We ran r2SCAN on cubic rocksalt (B1) AlN with beryllium and zirconium substituting 12.5% and 12.5% of the cations, respectively (σ = 0, single SQS configuration, Al$_{36}$Be$_{6}$Zr$_{6}$N$_{48}$) (remark: the same calculation in r2SCAN+rVV10 missed its lab check) and found that its energy relative to the wurtzite phase is 283.7 meV per formula unit.